Computed values

According to r2SCAN+rVV10 with HSE06 band edges, the SiO2(110) [I-42d]/NaLuS2(10-14) interface, fit 2 has a VBO (SiO2 − NaLuS2) of -3.00 eV and a CBO (SiO2 − NaLuS2) of 1.58 eV. According to r2SCAN+rVV10, AlB2-type YSi2(11-20) on Ru(0001) has an ideal work of separation of 3.59 J/m^2, a shortest interatomic distance across the interface of 2.37 Å and a contact potential difference (CPD) of -1.31 eV. According to r2SCAN+rVV10, ZnFe2O4(100) on monoclinic Ga2O3(100) has an ideal work of separation of 1.30 J/m^2, a shortest interatomic distance across the interface of 1.89 Å and an interface dipole barrier of 0.368 eV. According to r2SCAN+rVV10 with HSE06 band edges, the CuAlSe2(103)/CuGaS2(103) interface, fit 3 has a VBO (CuAlSe2 − CuGaS2) of 0.0850 eV and a CBO (CuAlSe2 − CuGaS2) of 0.211 eV.